Relaxed structures from a DFT study of an O vacancy near the interface of orthorhombic HfO2(100) on amorphous Al2O3

They can include metastable forms and reference structures, such as a clean host or a free molecule. Learned potentials proposed many of the starting structures, and made any amorphous part.

A periodic cell (Al54Hf50O180, charge +1, net moment 1 μB), relaxed in r2SCAN:
284
Lattice="11.2608 0 0 0.0512 11.2991 0 0 0 24.4026" pbc="T T T"
O 7.092 3.95 0.026
O 6.188 1.584 0.093
O 3.616 8.163 0.111
O 4.497 10.749 0.098
O 1.386 3.418 0.16
O 8.583 6.128 0.17
O 7.441 8.735 0.159
O 4.68 4.483 0.255
O 10.047 10.075 0.365
O 8.978 2.198 0.514
O 11.09 6.475 0.537
O 1.824 10.967 0.539
Hf 6.423 11.037 0.918
Hf 1.906 1.674 1.119
Hf 8.827 4.256 1.128
Hf 4.128 6.383 1.056
Hf 11.056 8.354 1.199
Hf 1.069 5.077 1.407
Hf 9.853 0.641 1.54
Hf 5.527 3.021 1.457
Hf 7.514 7.218 1.515
Hf 3.256 9.708 1.457
O 3.768 1.811 1.828
O 8.16 10.914 1.98
O 10.593 4.049 2.084
O 1.544 8.55 2.054
O 5.876 6.226 2.298
O 9.436 7.912 2.409
O 0.439 1.159 2.487
O 2.806 5.631 2.52
O 5.106 10.173 2.461
O 7.298 3.417 2.551
O 6.055 1.208 2.686
O 3.865 7.968 2.726
O 1.631 3.389 2.764
O 8.332 5.659 2.788
O 10.578 10.229 2.822
O 0.409 6.343 3.14
O 7.112 8.526 3.142
O 2.668 10.876 3.143
O 9.381 1.757 3.233
O 4.886 3.94 3.232
Hf 4.347 0.639 3.703
Hf 2.112 7.417 3.75
Hf 8.804 9.651 3.678
Hf 11.11 2.895 3.762
Hf 6.584 5.114 3.85
Hf 7.534 1.835 4.062
Hf 3.065 4.061 4.094
Hf 9.862 6.341 4.055
Hf 5.33 8.625 4.083
Hf 0.821 10.871 4.084
O 3.165 2.007 4.623
O 0.946 8.822 4.637
O 7.703 11.073 4.631
O 9.955 4.313 4.672
O 5.515 6.582 4.853
O 0.153 1.298 5.118
O 2.425 5.828 5.123
O 9.189 8.09 5.075
O 4.683 10.36 5.105
O 6.906 3.536 5.182
O 5.771 1.302 5.343
O 3.528 8.099 5.326
O 1.297 3.551 5.387
O 8.055 5.816 5.378
O 10.327 10.339 5.391
O 8.79 2.028 5.84
O 4.314 4.29 5.85
O 11.069 6.554 5.818
O 6.59 8.839 5.82
O 2.074 11.047 5.842
Hf 4.108 6.347 6.35
Hf 1.938 1.79 6.386
Hf 8.689 4.069 6.391
Hf 10.993 8.614 6.369
Hf 6.488 10.873 6.37
Hf 7.815 7.449 6.65
Hf 9.94 0.609 6.705
Hf 5.468 2.862 6.733
Hf 0.923 5.117 6.727
Hf 3.261 9.664 6.719
O 3.76 1.701 7.291
O 10.49 3.996 7.324
O 1.551 8.518 7.274
O 8.288 10.748 7.294
O 0.463 1.106 7.72
O 2.706 5.618 7.702
O 9.532 7.913 7.73
O 7.248 3.39 7.775
O 5.051 10.154 7.78
O 3.929 7.87 7.918
O 6.125 1.134 8.003
O 1.583 3.361 8.028
O 8.28 5.707 7.952
O 10.629 10.144 7.988
O 7.164 8.425 8.414
O 9.374 1.722 8.482
O 4.888 3.972 8.472
O 0.381 6.252 8.464
O 2.699 10.731 8.491
Hf 4.377 0.565 9.029
Hf 11.058 2.83 9.039
Hf 2.125 7.346 8.978
Hf 8.835 9.66 9.048
Hf 6.608 5.059 9.063
Hf 3.075 3.98 9.343
Hf 9.828 6.338 9.331
Hf 0.833 10.761 9.284
Hf 7.58 1.807 9.414
Hf 5.387 8.54 9.358
O 5.365 6.483 9.72
O 3.17 1.942 9.907
O 0.937 8.743 9.893
O 7.679 11.089 9.939
O 9.982 4.31 9.966
O 2.429 5.709 10.216
O 0.177 1.179 10.29
O 6.951 3.544 10.376
O 9.256 8.062 10.372
O 8.021 5.825 10.537
O 4.721 10.291 10.472
O 3.523 8.017 10.594
O 10.259 10.365 10.584
O 5.706 1.318 10.678
O 1.284 3.455 10.696
O 6.74 8.836 10.971
O 8.832 1.999 11.158
O 4.339 4.22 11.188
O 11.045 6.555 11.169
O 2.089 10.869 11.163
Hf 1.867 1.544 11.499
Hf 4.073 6.248 11.584
Hf 11.013 8.692 11.615
Hf 8.597 4.128 11.66
Hf 6.482 10.803 11.678
Hf 0.794 5.017 11.896
Hf 7.845 7.375 11.935
Hf 9.968 0.593 12.149
Hf 3.38 9.497 12.072
Hf 5.327 2.728 12.191
O 5.879 6.77 12.291
O 10.4 4.06 12.642
O 3.404 1.946 12.716
O 2.375 5.876 12.703
O 1.492 8.477 12.739
O 8.388 10.618 12.656
O 0.404 1.602 12.912
O 7.091 3.379 12.959
O 8.309 5.676 13.084
O 9.639 8.046 13.083
O 5.192 9.771 13.128
O 11.062 10.291 13.064
O 6.097 0.92 13.171
O 3.804 7.674 13.365
O 7.35 8.211 13.798
O 9.393 1.917 13.9
Al 10.934 2.927 13.941
O 1.364 3.846 13.867
Al 5.6 7.741 13.855
O 2.851 10.4 13.852
Al 2.106 7.123 14.009
Al 8.635 9.467 14.045
Al 2.883 2.865 14.148
O 4.412 3.756 14.095
Al 1.182 9.879 14.159
Al 7.899 2.706 14.356
O 0.317 6.321 14.403
Al 7.663 5.706 14.73
Al 10.147 7.319 14.695
Al 6.365 0.342 14.805
O 5.909 6.046 14.758
Al 4.183 9.922 14.976
Al 4.463 5.126 15.168
O 1.578 8.386 15.248
O 7.742 10.516 15.222
O 2.754 5.788 15.316
O 9.999 9.016 15.35
O 8.076 4.114 15.416
Al 0.972 4.928 15.375
O 5.221 8.485 15.444
O 6.942 1.822 15.481
O 2.314 2.104 15.527
O 10.776 3.826 15.573
O 0.754 10.948 15.59
O 8.896 6.578 15.706
O 5.031 11.296 15.766
Al 1.629 0.904 16.491
O 3.199 9.933 16.489
Al 10.954 9.936 16.549
Al 9.352 3.952 16.663
O 4.422 4.849 16.923
Al 2.196 8.618 16.912
Al 8.153 10.266 16.923
Al 6.069 8.108 16.959
Al 7.28 1.988 17.175
O 1.156 5.23 17.192
O 9.027 2.305 17.29
O 7.808 8.592 17.282
Al 2.914 5.651 17.446
O 6.616 6.425 17.39
O 9.752 10.849 17.413
Al 4.314 10.978 17.459
Al 8.522 6.864 17.624
O 7.227 0.291 17.717
O 0.438 1.378 17.734
O 3.097 7.374 17.727
O 2.781 0.675 17.835
O 0.714 9.162 17.776
O 6.401 3.196 17.942
Al 5.903 4.842 17.897
O 5.313 9.396 17.874
O 8.961 5.068 17.974
Al 10.04 1.165 18.246
O 10.278 7.161 18.222
Al 0.208 5.862 18.564
O 5.017 0.25 19.019
Al 1.625 1.125 19.145
O 3.098 5.361 19.269
Al 11.293 8.341 19.272
Al 6.873 0.116 19.438
O 1.21 7.013 19.453
Al 4.98 9.253 19.569
O 1.661 2.88 19.707
O 5.806 4.956 19.659
O 7.935 6.807 19.709
Al 3.049 7.255 19.723
O 10.156 2.156 19.77
O 10.805 4.775 19.779
O 4.966 7.506 19.842
O 3.198 9.213 19.806
O 8.77 0.215 19.93
Al 8.994 5.153 19.946
O 0.517 11.171 19.942
O 9.772 8.896 20.122
Al 3.043 3.9 20.21
O 4.424 2.836 20.279
O 8.068 3.72 20.306
Al 6.259 6.47 20.332
O 6.438 9.975 20.333
Al 4.409 1.091 20.43
O 6.78 1.627 20.354
Al 0.084 3.24 20.4
Al 6.231 3.381 20.42
O 2.724 0.594 20.509
Al 8.565 2.007 20.617
Al 10.214 10.576 20.638
Al 2.039 10.24 20.724
O 0.807 8.942 20.955
Al 8.852 7.695 21.123
O 9.261 6 21.57
O 3.016 7.18 21.78
O 4.987 0.316 21.945
O 2.526 4.303 21.914
O 0.22 2.782 22.107
O 6.355 6.262 22.075
O 7.71 8.697 22.059
Al 6.311 10.275 22.079
O 6.16 3.52 22.249
O 8.696 2.077 22.392
O 0.462 6.341 22.433
Al 0.28 8.099 22.388
O 2.759 10.099 22.407
O 10.249 10.576 22.389
O 5.267 8.892 22.544
Al 2.128 5.903 22.624
Al 3.566 8.549 22.784
Al 1.797 2.996 22.894
O 9.835 7.993 22.909
Al 3.642 0.164 23.1
Al 6.542 7.776 23.118
Al 7.215 2.488 23.331
Al 10.014 6.014 23.284
O 2.74 1.626 23.405
Al 10.148 2.489 23.403
Al 6.014 4.973 23.382
Al 8.821 9.586 23.385
O 7.416 10.873 23.362
O 10.001 4.242 23.774
O 0.828 8.929 23.81
Al 0.274 10.674 23.782
O 11.133 1.127 24.209
O 2.424 5.84 24.354
O 5.908 6.669 24.351

A periodic cell (Al54Hf50O180, charge +2), relaxed in r2SCAN:
284
Lattice="11.2608 0 0 0.0512 11.2991 0 0 0 24.4026" pbc="T T T"
O 6.238 1.505 0.111
O 1.387 3.435 0.123
O 3.491 8.164 0.063
O 4.495 10.75 0.09
O 4.714 4.561 0.194
O 8.501 6.218 0.15
O 7.495 8.864 0.259
O 8.976 2.228 0.442
O 10.041 10.129 0.362
O 11.05 6.495 0.541
O 5.899 6.935 0.457
O 1.805 10.989 0.506
Hf 6.494 10.919 0.876
Hf 8.815 4.312 1.039
Hf 3.991 6.411 0.999
Hf 1.901 1.693 1.08
Hf 11.049 8.396 1.17
Hf 5.511 2.953 1.409
Hf 1.01 5.077 1.386
Hf 3.222 9.733 1.412
Hf 9.874 0.708 1.51
Hf 7.543 7.324 1.688
O 3.758 1.863 1.786
O 10.569 4.043 2.043
O 8.169 11.119 2.003
O 1.506 8.562 2.057
O 5.091 10.198 2.425
O 0.461 1.198 2.467
O 7.302 3.417 2.485
O 2.779 5.67 2.482
O 9.48 7.923 2.46
O 5.996 1.279 2.745
O 1.636 3.434 2.743
O 8.328 5.645 2.703
O 3.811 8.02 2.655
O 10.62 10.264 2.796
O 4.896 4.113 3.041
O 7.197 8.864 3.007
O 0.419 6.324 3.149
O 2.668 10.922 3.094
O 9.421 1.806 3.219
O 5.961 6.709 3.239
Hf 4.337 0.641 3.732
Hf 11.135 2.909 3.75
Hf 2.125 7.404 3.748
Hf 8.916 9.683 3.727
Hf 6.686 4.917 3.788
Hf 5.384 8.687 3.893
Hf 7.584 1.725 4.037
Hf 3.086 4.107 4.053
Hf 9.873 6.335 4.06
Hf 0.861 10.881 4.077
O 3.259 2.094 4.62
O 9.966 4.322 4.65
O 1.062 8.842 4.672
O 7.759 11.059 4.661
O 0.187 1.299 5.095
O 6.955 3.433 5.133
O 2.421 5.811 5.115
O 9.207 8.082 5.067
O 4.663 10.335 5.063
O 8.016 5.788 5.302
O 3.811 7.922 5.281
O 5.798 1.234 5.373
O 1.338 3.546 5.367
O 10.37 10.326 5.379
O 4.531 4.418 5.655
O 6.59 8.752 5.684
O 8.839 2.011 5.819
O 11.063 6.547 5.801
O 2.142 11.073 5.807
Hf 1.942 1.794 6.388
Hf 8.714 4.048 6.377
Hf 10.981 8.594 6.39
Hf 6.49 10.803 6.365
Hf 4.129 6.287 6.499
Hf 9.952 0.605 6.709
Hf 5.481 2.835 6.698
Hf 0.92 5.106 6.707
Hf 7.757 7.397 6.667
Hf 3.272 9.607 6.673
O 6.045 6.253 7.1
O 1.567 8.472 7.226
O 3.764 1.744 7.277
O 10.526 3.941 7.274
O 8.298 10.741 7.275
O 0.479 1.098 7.706
O 7.228 3.383 7.704
O 2.706 5.596 7.697
O 9.521 7.911 7.734
O 5.039 10.125 7.73
O 8.411 5.636 7.92
O 6.116 1.118 7.996
O 1.594 3.36 8.026
O 3.871 7.889 7.974
O 10.646 10.134 7.975
O 4.865 4.007 8.384
O 0.384 6.24 8.434
O 7.154 8.471 8.392
O 2.703 10.714 8.428
O 9.375 1.726 8.466
Hf 6.61 5.12 8.947
Hf 4.37 0.546 9.008
Hf 11.064 2.834 9.034
Hf 2.1 7.347 9.006
Hf 8.839 9.664 9.043
Hf 9.842 6.349 9.331
Hf 0.847 10.771 9.273
Hf 7.571 1.811 9.398
Hf 3.095 3.954 9.357
Hf 5.38 8.525 9.37
O 5.354 6.479 9.753
O 3.17 1.914 9.898
O 0.927 8.753 9.871
O 7.676 11.089 9.932
O 10.015 4.318 9.962
O 2.437 5.694 10.198
O 0.181 1.185 10.271
O 6.968 3.575 10.285
O 9.255 8.077 10.372
O 4.716 10.287 10.443
O 8.017 5.848 10.485
O 3.507 8.007 10.614
O 10.264 10.379 10.569
O 5.705 1.321 10.678
O 1.297 3.446 10.701
O 6.727 8.834 10.965
O 8.82 2.004 11.139
O 2.086 10.865 11.138
O 4.333 4.195 11.17
O 11.067 6.569 11.152
Hf 1.852 1.537 11.504
Hf 8.569 4.131 11.613
Hf 4.074 6.235 11.583
Hf 11.004 8.704 11.61
Hf 6.475 10.805 11.673
Hf 0.775 5.007 11.894
Hf 7.836 7.374 11.919
Hf 9.945 0.594 12.14
Hf 3.37 9.491 12.069
Hf 5.303 2.713 12.198
O 5.874 6.766 12.292
O 10.373 4.058 12.627
O 8.38 10.611 12.639
O 3.388 1.94 12.722
O 2.365 5.861 12.695
O 1.483 8.478 12.731
O 0.378 1.601 12.902
O 7.075 3.377 12.931
O 8.291 5.67 13.049
O 9.634 8.043 13.067
O 5.178 9.772 13.105
O 11.052 10.294 13.054
O 6.099 0.921 13.182
O 3.793 7.667 13.366
Al 5.592 7.736 13.847
O 7.344 8.209 13.789
O 2.84 10.398 13.846
O 9.36 1.91 13.895
Al 10.899 2.927 13.931
O 1.339 3.838 13.865
Al 2.098 7.112 14
Al 8.621 9.469 14.035
Al 2.867 2.873 14.147
O 4.402 3.758 14.09
Al 1.172 9.873 14.151
Al 7.862 2.702 14.348
O 0.31 6.312 14.388
Al 7.653 5.701 14.696
Al 10.149 7.323 14.673
Al 6.348 0.359 14.824
O 5.904 6.048 14.758
Al 4.17 9.915 14.97
Al 4.466 5.118 15.178
O 1.56 8.375 15.239
O 7.734 10.535 15.205
O 2.748 5.769 15.327
O 9.988 9.017 15.334
O 8.05 4.117 15.402
Al 0.949 4.918 15.371
O 5.217 8.486 15.429
O 6.894 1.854 15.511
O 2.323 2.109 15.531
O 10.747 3.824 15.568
O 0.751 10.943 15.58
O 8.893 6.571 15.675
O 5.017 11.282 15.773
Al 1.64 0.894 16.478
O 3.179 9.92 16.482
Al 10.941 9.939 16.534
Al 9.322 3.957 16.653
O 4.433 4.854 16.937
Al 6.071 8.098 16.936
Al 2.171 8.608 16.905
Al 8.141 10.275 16.902
Al 7.238 2.004 17.214
O 1.128 5.234 17.186
O 7.809 8.592 17.248
O 8.991 2.314 17.293
Al 2.897 5.648 17.424
O 6.619 6.429 17.393
O 9.738 10.861 17.387
Al 4.301 10.942 17.459
Al 8.517 6.86 17.551
O 7.199 0.284 17.714
O 0.442 1.379 17.709
O 3.077 7.37 17.724
O 2.79 0.671 17.832
O 0.683 9.149 17.765
O 5.3 9.352 17.859
Al 5.887 4.883 17.959
O 8.917 5.078 17.965
O 6.386 3.212 18.062
Al 10.042 1.173 18.208
O 10.235 7.157 18.225
Al 0.18 5.861 18.557
O 5.003 0.133 19.055
Al 1.623 1.133 19.128
O 3.084 5.36 19.25
Al 11.259 8.334 19.264
Al 6.901 0.045 19.443
O 1.181 7.01 19.448
Al 4.972 9.259 19.556
O 10.157 2.145 19.738
O 1.649 2.89 19.681
O 5.776 4.976 19.742
Al 3.027 7.259 19.704
O 10.764 4.785 19.773
O 7.838 6.79 19.817
O 3.179 9.216 19.781
O 8.779 0.185 19.917
O 4.937 7.514 19.916
O 0.516 11.176 19.918
Al 8.948 5.167 19.955
O 9.739 8.88 20.142
O 4.418 2.797 20.216
Al 3.051 3.887 20.172
O 6.793 1.577 20.299
Al 6.238 3.316 20.297
O 8.064 3.701 20.291
O 6.476 9.894 20.336
Al 4.41 1.055 20.421
Al 0.069 3.249 20.364
O 2.713 0.606 20.506
Al 6.189 6.471 20.498
Al 8.57 1.983 20.581
Al 10.225 10.565 20.624
Al 2.03 10.249 20.696
O 0.783 8.962 20.933
Al 8.801 7.691 21.138
O 9.226 6.003 21.595
O 2.979 7.188 21.749
O 4.998 0.254 21.919
O 2.55 4.306 21.887
O 0.231 2.816 22.076
Al 6.315 10.187 22.073
O 6.167 3.337 22.184
O 7.657 8.607 22.156
O 8.75 2.051 22.346
O 6.18 6.228 22.318
O 0.436 6.365 22.421
Al 0.271 8.123 22.37
O 2.755 10.101 22.381
O 10.252 10.582 22.376
Al 2.094 5.903 22.567
Al 3.546 8.549 22.744
O 5.272 8.847 22.654
Al 1.812 2.998 22.857
O 9.836 8.02 22.922
Al 3.654 0.155 23.078
Al 7.288 2.362 23.331
Al 5.95 4.72 23.265
Al 9.981 6.073 23.277
Al 6.535 7.749 23.348
O 7.438 10.878 23.295
O 2.767 1.637 23.377
Al 10.172 2.527 23.358
Al 8.838 9.601 23.377
O 9.996 4.292 23.739
O 0.811 8.957 23.797
Al 0.267 10.705 23.756
O 11.153 1.168 24.174
O 2.387 5.837 24.308
O 7.086 3.891 24.361

A periodic cell (Al54Hf50O180, charge +1, net moment 1 μB), relaxed in r2SCAN:
284
Lattice="11.2608 0 0 0.0512 11.2991 0 0 0 24.4026" pbc="T T T"
O 3.494 8.163 0.049
O 6.197 1.538 0.091
O 1.392 3.418 0.132
O 8.545 6.14 0.134
O 4.502 10.736 0.081
O 4.713 4.551 0.168
O 7.496 8.843 0.199
O 5.885 6.941 0.347
O 10.059 10.093 0.352
O 8.957 2.18 0.457
O 11.062 6.493 0.514
O 1.834 10.969 0.506
Hf 6.454 10.982 0.896
Hf 4.007 6.395 0.971
Hf 1.911 1.679 1.095
Hf 8.802 4.256 1.089
Hf 11.077 8.377 1.189
Hf 5.541 3.005 1.426
Hf 1.013 5.069 1.384
Hf 3.266 9.708 1.429
Hf 9.865 0.648 1.524
Hf 7.595 7.268 1.544
O 3.771 1.858 1.796
O 10.565 4.036 2.048
O 1.559 8.557 2.044
O 8.166 10.953 1.987
O 9.48 7.93 2.423
O 5.122 10.169 2.44
O 0.454 1.162 2.465
O 7.305 3.409 2.495
O 2.769 5.644 2.453
O 3.898 7.935 2.647
O 6.034 1.24 2.686
O 1.619 3.408 2.739
O 8.317 5.675 2.759
O 10.588 10.242 2.806
O 4.893 4.091 3.093
O 0.407 6.343 3.115
O 7.124 8.517 3.132
O 2.682 10.882 3.107
O 9.396 1.767 3.207
Hf 4.353 0.636 3.703
Hf 2.126 7.406 3.74
Hf 8.841 9.649 3.701
Hf 11.121 2.895 3.751
Hf 6.614 5.08 3.839
Hf 7.556 1.804 4.042
Hf 5.326 8.64 4.046
Hf 3.078 4.086 4.053
Hf 9.868 6.348 4.064
Hf 0.84 10.866 4.072
O 5.433 6.56 4.52
O 3.204 2.035 4.584
O 9.973 4.318 4.64
O 0.962 8.82 4.619
O 7.702 11.056 4.614
O 0.166 1.297 5.093
O 6.931 3.521 5.116
O 2.428 5.813 5.064
O 9.189 8.087 5.071
O 4.681 10.371 5.088
O 5.795 1.292 5.339
O 8.071 5.807 5.341
O 3.569 8.091 5.307
O 1.324 3.545 5.356
O 10.329 10.34 5.368
O 8.806 2.02 5.809
O 4.36 4.287 5.77
O 11.084 6.555 5.797
O 6.566 8.804 5.794
O 2.096 11.059 5.809
Hf 4.225 6.34 6.333
Hf 1.953 1.797 6.367
Hf 8.727 4.07 6.381
Hf 10.976 8.609 6.365
Hf 6.491 10.857 6.367
Hf 9.953 0.619 6.696
Hf 5.477 2.858 6.712
Hf 0.974 5.126 6.692
Hf 7.751 7.398 6.685
Hf 3.265 9.657 6.708
O 6.06 6.216 7.177
O 1.544 8.536 7.249
O 3.772 1.704 7.265
O 10.546 3.958 7.268
O 8.296 10.762 7.274
O 2.761 5.65 7.637
O 0.484 1.117 7.696
O 7.25 3.399 7.711
O 9.524 7.922 7.728
O 5.055 10.164 7.761
O 8.431 5.644 7.941
O 3.911 7.914 7.931
O 6.134 1.137 7.992
O 1.622 3.38 8.005
O 10.634 10.159 7.968
O 4.9 3.956 8.449
O 0.41 6.245 8.427
O 7.17 8.463 8.431
O 9.386 1.747 8.459
O 2.706 10.745 8.469
Hf 4.386 0.57 9.013
Hf 11.083 2.85 9.011
Hf 6.614 5.132 8.961
Hf 2.14 7.353 8.953
Hf 8.84 9.673 9.034
Hf 3.106 3.983 9.334
Hf 9.864 6.358 9.319
Hf 0.843 10.768 9.265
Hf 7.584 1.832 9.389
Hf 5.38 8.54 9.363
O 5.358 6.494 9.774
O 3.18 1.942 9.895
O 0.94 8.75 9.869
O 7.687 11.103 9.931
O 10.029 4.326 9.962
O 2.452 5.716 10.181
O 0.19 1.193 10.26
O 6.977 3.576 10.309
O 9.267 8.086 10.367
O 8.03 5.854 10.492
O 4.723 10.304 10.46
O 3.517 8.03 10.599
O 10.272 10.384 10.568
O 5.715 1.333 10.671
O 1.304 3.462 10.682
O 6.73 8.848 10.982
O 8.834 2.012 11.14
O 4.337 4.217 11.185
O 11.068 6.573 11.157
O 2.088 10.874 11.15
Hf 1.866 1.551 11.483
Hf 8.585 4.141 11.611
Hf 4.085 6.254 11.573
Hf 11.019 8.706 11.596
Hf 6.489 10.817 11.666
Hf 0.784 5.014 11.879
Hf 7.846 7.383 11.912
Hf 9.963 0.6 12.125
Hf 3.38 9.507 12.062
Hf 5.321 2.733 12.177
O 5.885 6.769 12.3
O 10.389 4.067 12.627
O 8.392 10.623 12.635
O 3.401 1.949 12.709
O 2.367 5.875 12.686
O 1.492 8.486 12.73
O 0.392 1.611 12.891
O 7.086 3.393 12.934
O 8.31 5.681 13.053
O 9.642 8.051 13.061
O 5.186 9.788 13.126
O 11.057 10.299 13.052
O 6.114 0.935 13.173
O 3.804 7.678 13.364
Al 5.605 7.742 13.847
O 7.355 8.216 13.79
O 2.846 10.405 13.845
O 9.375 1.917 13.894
Al 10.913 2.931 13.922
O 1.354 3.844 13.862
Al 2.104 7.123 13.989
Al 8.634 9.475 14.024
Al 2.879 2.871 14.137
O 4.411 3.758 14.094
Al 1.18 9.876 14.141
Al 7.874 2.702 14.338
O 0.314 6.319 14.389
Al 7.661 5.699 14.692
Al 10.147 7.322 14.664
Al 6.356 0.358 14.809
O 5.913 6.049 14.761
Al 4.184 9.918 14.957
Al 4.471 5.124 15.17
O 1.565 8.38 15.234
O 7.743 10.536 15.198
O 2.755 5.779 15.323
O 9.99 9.014 15.333
O 8.059 4.114 15.401
Al 0.958 4.924 15.362
O 5.227 8.486 15.432
O 6.906 1.851 15.499
O 2.328 2.106 15.52
O 10.759 3.826 15.563
O 0.755 10.943 15.576
O 8.896 6.571 15.675
O 5.027 11.287 15.767
Al 1.634 0.899 16.467
O 3.194 9.916 16.473
Al 10.949 9.933 16.527
Al 9.334 3.952 16.647
O 4.437 4.855 16.93
Al 6.076 8.101 16.939
Al 2.181 8.61 16.897
Al 8.15 10.272 16.893
Al 7.248 2.002 17.198
O 1.137 5.231 17.18
O 9 2.31 17.291
O 7.814 8.592 17.25
Al 2.902 5.649 17.416
O 6.624 6.429 17.393
Al 4.305 10.949 17.449
O 9.747 10.854 17.383
Al 8.523 6.858 17.551
O 7.211 0.285 17.701
O 0.436 1.382 17.701
O 3.082 7.37 17.722
O 2.78 0.664 17.819
O 0.692 9.147 17.76
Al 5.895 4.876 17.942
O 5.305 9.361 17.864
O 6.389 3.205 18.042
O 8.929 5.073 17.958
Al 10.039 1.163 18.215
O 10.246 7.154 18.213
Al 0.185 5.855 18.55
O 5.006 0.176 19.027
Al 1.616 1.129 19.116
O 3.086 5.356 19.244
Al 11.262 8.33 19.257
Al 6.89 0.059 19.424
O 1.184 7.006 19.441
Al 4.972 9.245 19.558
O 10.162 2.143 19.741
O 1.647 2.886 19.673
O 5.785 4.97 19.72
Al 3.028 7.252 19.701
O 10.773 4.779 19.769
O 7.861 6.785 19.804
O 3.183 9.213 19.785
O 8.782 0.187 19.901
Al 8.956 5.157 19.948
O 4.943 7.502 19.894
O 0.509 11.167 19.906
O 9.741 8.87 20.132
O 4.417 2.803 20.212
Al 3.046 3.884 20.168
O 6.796 1.578 20.303
Al 6.24 3.318 20.296
O 8.068 3.694 20.274
O 6.457 9.922 20.325
Al 4.399 1.061 20.41
Al 0.073 3.243 20.372
O 2.706 0.602 20.487
Al 6.205 6.466 20.466
Al 8.573 1.98 20.58
Al 10.219 10.555 20.619
Al 2.022 10.248 20.688
O 0.783 8.953 20.927
Al 8.816 7.679 21.155
O 9.22 5.971 21.596
O 2.975 7.184 21.737
O 4.98 0.276 21.916
O 2.538 4.296 21.879
O 0.23 2.793 22.08
O 7.644 8.627 22.115
Al 6.305 10.225 22.064
O 6.174 3.361 22.171
O 8.743 2.047 22.346
O 6.192 6.237 22.274
O 0.431 6.346 22.398
Al 0.259 8.107 22.361
O 2.732 10.113 22.376
O 10.252 10.578 22.371
Al 2.093 5.896 22.557
O 5.239 8.877 22.591
Al 3.519 8.556 22.736
Al 1.808 2.992 22.867
O 9.817 8.004 22.879
Al 3.643 0.153 23.083
Al 7.271 2.365 23.317
Al 5.968 4.746 23.262
Al 9.999 6.016 23.273
Al 6.493 7.788 23.278
O 7.427 10.898 23.294
O 2.762 1.632 23.379
Al 10.167 2.491 23.373
Al 8.824 9.6 23.374
O 10.007 4.243 23.764
O 0.811 8.93 23.784
Al 0.282 10.682 23.757
O 11.149 1.138 24.189
O 2.382 5.825 24.291
O 7.094 3.891 24.352
